Computed values

r2SCAN with spin–orbit coupling gives TlCdTeCl [P3m1] a valence spin splitting of 17 meV, a conduction spin splitting of 22 meV and a conduction spin splitting coefficient α of 0.69 eV Å. r2SCAN with spin–orbit coupling predicts that Cs4OCl2 [No. 12] has a valence spin splitting of 0.00 meV, a valence spin splitting coefficient α of 0.00 eV Å, a conduction spin splitting of 0.00 meV and a conduction spin splitting coefficient α of 0.00 eV Å. r2SCAN with spin–orbit coupling gives Sr(SeH)I [No. 186] a valence spin splitting of 0.00 meV and a conduction spin splitting of 0.00 meV. r2SCAN with spin–orbit coupling predicts that Ba3SrMg2Si4O14 [No. 8] has a valence spin splitting of 13 meV and a conduction spin splitting of 0.00 meV.